Simulation summary

Calculations on a surface As atom (bonded to Ga, and to O and Ru of the adsorbate; 1.5 Å above the adsorbate-free surface's top heavy atom) beside intact adsorbed RuO4 on clean (110)-oriented In0.5Ga0.5As surface (surface coverage 0.69 nm⁻²) with r²SCAN on r²SCAN+rVV10 geometries (remark: the alloy is an ordered stand-in; a bond of the surface opens) yield a Bader charge of As (ground state) of 0.34 e.
With HSE06, we obtain for Fe on the Ga site complexed with As on the N site (Fe_Ga–As_N) in gallium nitride (charge +1, spin 2, about C3v symmetry, nucleus: Ga with 4 N at 1.92 to 1.98 Å, 2.85 Å from the atom with the most spin, mean of 3 alike) (remark: may be spin-contaminated; the sign means little, as η is near 1) a quadrupole coupling eQVzz/h of ⁶⁹Ga of 14.7 MHz and a field-gradient asymmetry η of 0.94.
With PBEsol (partly with r²SCAN force constants) + T-matrix and Boltzmann transport, we obtain for B on the In site (B_In) in bixbyite indium oxide (C2-symmetry In site, charge +3, N↑ − N↓ = 1, off-centre B, free carriers not scattering phonons) (remark: the same calculation in r2SCAN missed its lab check on dopants that give free carriers; the defect's scattering is probably a little low; leaves out scattering by the defect's spin or reorientation; rough, as an atom is too loosely held to be harmonic) a threshold defect concentration (lowering the lattice thermal conductivity at 300 K by 10%) of 1.6e+19 cm⁻³ and a threshold defect concentration (lowering the lattice thermal conductivity at 300 K by 50%) of 3e+20 cm⁻³.
Calculations on vacancy-mediated migration of Nb in zirconium disilicide in Cmcm (Zr-site substitution with a V_Zr partner, c < a < b setting, rich conditions bounded by elemental references or zero vacancy formation energy, other phases neglected) with PBEsol on r²SCAN geometries (remark: the same calculation in r2SCAN missed its lab check; diffusion in real samples may be far faster) yield an activation energy of diffusion with equilibrium vacancies (Zr-rich) of 8.97 eV and an activation energy of diffusion with equilibrium vacancies (Si-rich) of 6.69 eV.
Calculations on Mg on Zn's site next to W on In's site in InGaZnO4 in P2/m (Ga and Zn ordered in rows, charge +2, spin 1/2, on the In site with 6 O at a mean 2.19 Å, about C1 symmetry, nucleus: Mg with 5 O at 1.95 to 2.18 Å, part of the defect, 3.6 Å from the atom with the most spin) with HSE06 (remark: sensitive to the k-mesh) yield a quadrupole coupling eQVzz/h of ²⁵Mg of 5.90 MHz, a field-gradient asymmetry η of 0.31 and a net spin on the atom (in its Voronoi cell) of 0.000 electrons.
Calculations on a Zn atom (neighbours O at 1.90, 1.90, 2.10 and 2.19 Å; nearest metal Zn at 3.05 Å; 4.84 Å from the defect) at an O vacancy holding one H (charge 0; as H on metal; the missing O was bonded to 1 Ga and 3 Zn; nearest metals Zn at 1.8 Å, Zn at 1.9 Å, Ga at 1.9 Å, Ga at 2.9 Å and Zn at 3.0 Å) in Ga-Zn-O in the amorphous phase (Ga:Zn at. ratio 1:1) with r²SCAN (remark: not checked against measurements; a learned potential made the glass; it may ionize in a larger cell; the isotropic part lacks core polarization; this form is never the stable one in HSE06) yield an isotropic ⁶⁷Zn hyperfine coupling of 36.3 MHz, a principal ⁶⁷Zn hyperfine value (smallest in size) of 35.6 MHz, a principal ⁶⁷Zn hyperfine value (middle in size) of 36.0 MHz and a principal ⁶⁷Zn hyperfine value (largest in size) of 37.5 MHz.
With DD-RSH-CAM, we obtain for interstitial Ta in InAlP2 in P-4m2 (remark: a lower state may be missing; spin-orbit coupling matters here, and is left out; less sure for a partly filled d or f shell; a charge may not be stable; an unsure finite-size correction; this method missed its lab check) a transition level above valence band (+5/+4) of 0.02 eV and a transition level below conduction band (+5/+4) of 2.36 eV.
Calculations on an interstitial H atom near the interface of Al0.5Ga0.5N strained in-plane to GaN(0001) (defect 2.7 Å deep in GaN from interface 1, gallium face (0001) in contact with Al0.5Ga0.5N, attached to 1 N when its charge is +1 and 3 Ga when it is -1) with HISS (remark: one site in one model; shallow levels aren't counted; its depth differs with its charge) yield a stable charge with the Fermi level at the VBM of GaN of 1 e and a stable charge with the Fermi level at the CBM of GaN of -1 e.
Calculations on Ge (Fd-3m) with V on 1.56% of the Ge sites (6.8×10²⁰ cm⁻³) (periodic array of neutral dopants, at the undoped r2SCAN lattice, no spin-orbit coupling, conduction band edge taken at L) with TASK on r²SCAN geometries (remark: not checked against measurements) yield a Fermi level below the valence band edge of 0.249 eV and a Fermi level below the conduction band edge of 1.218 eV.
Calculations on the breaking of the silicon-silicon bond in Si(SiH3)2(OH)-SiH3 (a molecular model of silicon) by the OH⁻ ion in water (associative attack at 1 molar etchant, with 4 more water molecules included explicitly) with ωB97M-V/SMD//B3LYP-D4 (remark: this method missed its lab check) yield a Gibbs energy of the reactant complex relative to the separated reactants (25 °C) of -15.0 kJ/mol, a Gibbs energy of the first transition state relative to the separated reactants (Si-O forms and H transfer, 25 °C) of 23.9 kJ/mol, a Gibbs energy of the first intermediate relative to the separated reactants (adduct, 25 °C) of 8.3 kJ/mol, a Gibbs energy of the second transition state relative to the separated reactants (Si-Si breaks, 25 °C) of 23.2 kJ/mol, a Gibbs energy of the second intermediate relative to the separated reactants (with the bond broken and a new group on the center, 25 °C) of 0.7 kJ/mol and a Gibbs energy of the third transition state relative to the separated reactants (H transfer, 25 °C) of 4.7 kJ/mol.
Calculations on the reaction O-H* + O-SnBr3* → (O)2SnBr2* + HBr (later ligand exchange; following O-H* + SnBr4 → O-SnBr3* + HBr; the grafted Sn is bonded to one O and one OH of the surface) on hydroxylated rutile-phase SnO2(110) bearing 4.7 terminal and 4.7 bridging OH groups per nm² (in-plane supercell area 1.29 nm²) with rev-vdW-DF2//r²SCAN+rVV10 (remark: r2SCAN+rVV10 missed its lab check on barriers; sensitive to the slab's thickness) yield an activation barrier of 1.03 eV, a reverse barrier (from the adsorbed products) of 0.03 eV and an overall barrier (largest rise from any state to a later one, desorption included) of 1.24 eV.
With ωB97M-V/C-PCM//B3LYP-D4, we obtain for the oxidation of the Si–Ge bond in SiH(OH)2-GeH3 (a cluster model of SiGe) by aqueous H2O2 in the presence of HCl (stepwise oxidation by 1 molar preassociated etchant with 3 added explicit waters) (remark: this method missed its lab check; ωB97M-V's barriers for Ge and SiGe are far above those from measured etch rates) a Gibbs energy barrier at 25 °C (largest rise from the reactants or any minimum reached first) of 77.7 kJ/mol and a log10 of the Eyring rate per bond in s⁻¹ (25 °C, 1 mol/L of preassociated etchant) of -0.8.